First-principles data

crystal	space group	method	calculated band gap [eV]
Zr3Mg	Pmmm	LDA	0.00